{"compound": "hexagonal AlCuTi", "space_group": "P6_3/mmc, #194", "method": "r²SCAN", "net spin moment [μB per atom]": 0.0}